With LAK on r2SCAN geometries, we obtain for an O atom (bonded to 2 Ga and 1 Zn at 1.82 to 1.97 Å) in amorphous oxide with a metal composition of In:Ga:Zn = 1:2:1 (no defects, quench #3) (remark: such values missed their lab check; a learned potential made the glass) a ¹⁷O quadrupolar coupling constant C_Q of 5.09 MHz.
With rev-vdW-DF2, we obtain for *CH2CHCCH → *CH2CHCC + *H on the Al/Co-terminated CoAl(110) facet a C-H bond length in the transition state (breaking bond) of 1.59 Å, a magnitude of the TS imaginary frequency with the slab atoms held fixed of 817 cm⁻¹, a q_Bader(ads) at the TS of -1.34 e and a ZPE correction to the forward barrier of -0.17 eV.
Calculations on N-doped amorphous Ga-Zn-O (one N_O, Ga:Zn = 1:2) (parent site O, CN = 4: Ga (1.92 Å), Zn (1.96, 1.99, 2.09 Å)) with HISS (remark: a learned potential made the glass; not checked against measurements, and a related check on crystals missed; a single hole may be bound too weakly; one site in one model) yield a U_eff of -0.37 eV.
With PBEsol on HSE06 geometries, we obtain for the vacancy–Al complex (V_Zn–Al_Zn) in wurtzite ZnO [P63mc] (charge +1, spin 1, about Cs symmetry, nucleus: Zn with 4 O at 1.94 to 2.00 Å, 2.0 Å from the atom with the most spin, mean of 2 alike, the higher in isotropic coupling's size of 2 such) (remark: the isotropic part lacks core polarization) an isotropic part of the zinc-67 hyperfine coupling of -7.89 MHz and a ⁶⁷Zn dipolar hyperfine coupling T (A∥ = a_iso + 2T) of -1.16 MHz.
With transition-state theory on rev-vdW-DF2//r2SCAN+rVV10, we obtain for the reaction O-H* + Ru(PhEt)(Et-chd) → O-Ru(Et-chd)(PhEt·H)* (Ru(PhEt)(Et-chd) = (1-ethyl-1,4-cyclohexadiene)(ethylbenzene)ruthenium) on amorphous Ta2O5 film surface with an areal OH density of 4.7/nm² (1.27 nm² supercell, gas pressure 10 Pa) (remark: this method missed its lab check on sticking probabilities; a lower path may exist; one patch of a glass that a learned potential made; the path runs on past a lower product; the product can fall back, so it assumes a further step that takes 1 s; the slab has a lower form; with estimated vibrations) a log10 of the net rate per site in s⁻¹ at 150 °C, for this reaction in the absence of competing ones of -9.7, a log10 of the net rate per site in s⁻¹ at 250 °C, for this reaction in the absence of competing ones of -10.9, a log10 of the net rate per site in s⁻¹ at 350 °C, for this reaction in the absence of competing ones of -11.7 and a log10 of the net rate per site in s⁻¹ at 450 °C, for this reaction in the absence of competing ones of -12.2.
With RPBE//rev-vdW-DF2, we obtain for *H2O → *OH + *H on Mo5Si3(110) (Si-terminated) a forward activation barrier from the adsorbed reactant of 0.76 eV and a transition-state level on the energy profile, with the gas-phase reactant as zero of 0.71 eV.
Calculations on an isolated pair of neutral Fe and Se atoms (lowest electronic state found, relative to the separate atoms) with scalar-relativistic ωB97M-V (remark: not checked against measurements) yield a V(r = 0.6 Å) of 792.6 eV, a V(r = 0.7 Å) of 469.8 eV, a V(r = 0.8 Å) of 281.7 eV, a V(r = 0.9 Å) of 170.3 eV, a V(r = 1 Å) of 103.1 eV and a V(r = 1.1 Å) of 64.02 eV.
With ωB97M-V with measured sublimation enthalpies and rev-vdW-DF2's formation energy of the solid, we obtain for the reaction 2 Ru(Me-amd)2(CO)2(g) + 4 SiHCl3(g) → Ru2Si3(s) + SiCl4(g) + 4 CH3NCCH2(g) + 4 HCN(g) + 4 CO(g) + 4 H2(g) + 8 HCl(g) (Me-amd: N,N'-dimethylacetamidinate) (remark: this method missed its lab check) a reaction enthalpy at 298 K of 16.74 eV.
With optB88-vdW//rev-vdW-DF2, we obtain for the reaction N(CH3)2* → CH3N* + CH3* on Al-terminated γ-TiAl(110) (remark: not checked against measurements) a reaction energy with each species adsorbed separately of -0.47 eV.
With TASK, we obtain for Al on the Ga site near the a-SiO2/a-InGaZnO4 heterointerface (interface model 2) (distance from interface 1 into the amorphous InGaZnO4: 6.4 Å) (remark: one site in one model; shallow levels aren't counted) a charge state stable throughout the band gap of amorphous InGaZnO4 of 0.00 e.
Calculations on an N atom (in C2H6N; bonded to 2 C, and to Ti of the surface) of the adsorbed product of the step Hf(NMe2)4 → Hf(NMe2)3* + NMe2* on bare anatase TiO2(101) (coverage 0.86 per nm²) with PBEsol ΔSCF on r2SCAN+rVV10 geometries (remark: its lab check passed, but had no case like this; the product may have lower forms) yield a N 1s binding energy (referenced to the vacuum level of the adsorbate-free surface, calibrated to one measured line) of 403.04 eV.
Calculations on rock-salt LaTe [Fm-3m] (r2SCAN structure) with hybrid DFT (HSE06) (remark: without dispersion, so weakly bound layers or chains may lie too far apart) yield a ⟨vF⟩ of 8.90 ×10⁵ m/s.
With transition-state theory on rev-vdW-DF2//r2SCAN+rVV10 (no better than guessing on published processes), we obtain for the initial uptake of (1-ethyl-1,4-cyclohexadiene)(ethylbenzene)ruthenium after the inhibitor trimethoxy(propyl)silane (100 Pa; a full layer wherever it stays) on pristine TiN(100) against an amorphous SiO2 surface carrying 4.1 OH groups per nm² (partial pressure of the precursor: 10 Pa) (remark: this method missed its lab check on sticking probabilities; first steps on ideal surfaces, not a film's selectivity; one patch of a glass that a learned potential made; the limits are for a further step that takes 1 s or no time; the reference surface relaxed to a lower form; the slab has a lower form; this approach missed its lab check on selectivity; uptake on SiO2 is rough; uptake on TiN(100) may be too low) a lower-bound estimate of the decadic logarithm of the uptake-rate ratio of TiN(100) to SiO2 at 150 °C of -10.2, a lower-bound estimate of the decadic logarithm of the uptake-rate ratio of TiN(100) to SiO2 at 250 °C of -8.2, a lower-bound estimate of the decadic logarithm of the uptake-rate ratio of TiN(100) to SiO2 at 350 °C of -6.7, an upper end of the estimated range of log10 of the TiN(100)-to-SiO2 uptake rate ratio at 150 °C of -4.1, an upper end of the estimated range of log10 of the TiN(100)-to-SiO2 uptake rate ratio at 250 °C of -0.4 and an upper end of the estimated range of log10 of the TiN(100)-to-SiO2 uptake rate ratio at 350 °C of 0.4.
Calculations on an interstitial Si atom (Si_i) in monoclinic HfO2 [P21/c] (atoms exchanged with reservoirs of the pure elements) with r2SCAN with HSE06 band edges (remark: a lower state may be missing; an unsure finite-size correction; not checked against measurements) yield an energy of defect formation with the Fermi level at the gap centre of 1.40 eV and a preferred defect charge q with the electron chemical potential at mid-gap of 4 e.
With CCSD(T)//ωB97X-D3(BJ), we obtain for the gas-phase dissociative ionization e⁻ + ZrCpCl → ZrCl + Cp⁺ + 2 e⁻ (remark: not checked against measurements; a ground state's spin is unsure) a thermochemical threshold at 0 K of 13.61 eV.
With harmonic transition-state theory on optB88-vdW//rev-vdW-DF2, we obtain for the reaction TiCpCl3* + SiI3* → TiCpCl2* + SiClI3* on Si-terminated TiSi(210) (axes b < c < a) (remark: the same calculation in rev-vdW-DF2 missed its lab check on barriers; an adsorbate has partly split; a lower path, on which other bonds change too, may exist; a much lower path may exist; further bonds break past the saddle) a log10(kf/s⁻¹) at 200 °C, per site at unit coverages of -0.9, a log10(kf/s⁻¹) at 300 °C, per site at unit coverages of 1.3, a log10(kf/s⁻¹) at 400 °C, per site at unit coverages of 2.9 and a log10 of the reverse rate constant in s⁻¹ at 300 °C, per site at unit coverages of 3.2.
Calculations on α-AlF3(01-12) with a single AlF3 ad-unit (periodic surface cell, 1.92 nm² in area) with r2SCAN+rVV10 yield an energy of the slab's highest occupied electronic state, with the vacuum level at zero of -9.94 eV and a conduction band minimum of the slab relative to vacuum of -3.27 eV.
Calculations on the reaction HCO* → CH* + O* on Ru(0001) with rev-vdW-DF2 (remark: not checked against measurements) yield a reaction energy with each species adsorbed separately of -1.34 eV.
Calculations on O vacancy near the amorphous HfO2/amorphous In3GaZn2O8 interface (6.0 Å into the amorphous HfO2 from interface 2, total charge +2, reaction: H in the O vacancy + H on a nearby anion → the vacancy + H2) with HISS (remark: one path at one site in one model; not checked against measurements) yield a ΔE‡ (forward) of 2.09 eV, a back-reaction barrier, Eb,rev of 0.55 eV and a reaction energy of 1.54 eV.
With LAK, we obtain for HfBe2 [P6/mmm] (geometry optimized at the r²SCAN level) (remark: the lattice has imaginary phonons at 295 K in one or more functionals) a ⟨vF⟩ of 6.19 ×10⁵ m/s.
Calculations on gaseous SnH2(NMe2)2 (name: bis(dimethylamido)dihydridotin) with r2SCAN-D4//ωB97X-D3(BJ) (remark: not checked against measurements) yield an IP_vert of 7.23 eV and a first adiabatic ionization energy of 6.98 eV.
With ωB97X-D3(BJ), we obtain for gaseous IF3⁻ (doublet, anion of: iodine trifluoride) a harmonic vibrational wavenumber (mode 1 of 6, in increasing order) of 46 cm⁻¹, a harmonic vibrational wavenumber (mode 2 of 6, in increasing order) of 162 cm⁻¹, a harmonic vibrational wavenumber (mode 3 of 6, in increasing order) of 207 cm⁻¹, a harmonic vibrational wavenumber (mode 4 of 6, in increasing order) of 326 cm⁻¹, a harmonic vibrational wavenumber (mode 5 of 6, in increasing order) of 459 cm⁻¹ and a harmonic vibrational wavenumber (mode 6 of 6, in increasing order) of 483 cm⁻¹.
Calculations on an interstitial Na atom (Na_i) in low quartz (SiO2) (N↑ − N↓ equivalent to 0 μB at q = +1 and 1 μB at q = 0) with HISS (remark: one charge is never the lowest (negative U); such values missed their lab check) yield a reorganization energy in charge state +1, from the optimized geometry of charge state 0 of 3.59 eV.
Calculations on the reaction Hf(NMe2)4 → C8H23HfN4* + H* (by C-H scission; Hf(NMe2)4 = tetrakis(dimethylamido)hafnium) at a full inhibitor layer of methoxytrimethylsilane (bound by SiMe3(OMe) → SiC4H11O* + ½ H2; 2.7 per nm²) on clean tungsten (110) surface (1.48 nm² supercell, gas pressure 10 Pa) with transition-state theory on optB88-vdW//r2SCAN+rVV10 (remark: not checked against measurements; an unconfirmed saddle; with estimated vibrations) yield an Arrhenius activation energy for reaction from the adsorbed state (250 °C) of 1.24 eV, a decadic logarithm of the rate coefficient in s⁻¹ for reaction out of the adsorbed state at 250 °C of -3.4, a log10 kr (reverse reaction, kr in s⁻¹) at 250 °C of 8.6 and a decadic logarithm of the reaction probability per incident molecule at 250 °C of -15.9.